Simulation summary

DFT-r2SCAN predicts that Sc3Si5 [P-62m] has a shear modulus of 79 GPa and a Young's modulus of 188 GPa. an optimally tuned hybrid (PBE-based) predicts that chalcopyrite SnMgAs2 [I-42d] has a tuned share of exact exchange at short range of 27.0 % and a spread of the Wannier function that it's tuned on of 3.14 Å².